First-principles data

| Compound | Space group | Case | Functional | Remark | DOS within ~0.4 eV of EF [states/eV per atom] | Spin polarization ratio near the Fermi energy [%] | ΔE vs. the undeformed cell [meV atom⁻¹] |
|---|---|---|---|---|---|---|---|
| rhombohedral BaCo2AsPO8 | R3 | (0001)-plane biaxial strain: -3%, cell clamped out of plane | DFT (PBE) | doubtful | 0.294 | -99.12 | 17.96 |